OFR2 run on vanadium ruthenium germanide (V5RuGe2) [P-4m2, #115], copper on the ruthenium site (Cu_{Ru}), 1 in 4 finished: N(E) within ~0.4 eV of EF = 0.693 states/eV per atom